{"formula": "thermal ALD cycle Co2(CO)8 → purge → SiH2Cl2 → purge for CoSi2 on the Si-terminated (111) surface of CoSi2", "case": "doses: 10 Pa for 2 s then 100 Pa for 10 s, with 5 s purges", "xc": "a mean-field microkinetic model on RPBE//rev-vdW-DF2 (worse than guessing on published processes)", "remark": "this model missed its lab check; growth from the precursor alone may be false; the model has no sink for the precursor's carbon, so any that stays limits growth; saturation is unsure, as dense layers rebuild the surface; unlimited, CVD-like growth from an endless supply of gas, off the film's composition", "net Co growth per cycle (300 °C) [atoms/nm²]": 1.5, "net Si growth per cycle (300 °C) [atoms/nm²]": 0.0095, "net Co growth per cycle (400 °C) [atoms/nm²]": 15, "net Si growth per cycle (400 °C) [atoms/nm²]": 0.091}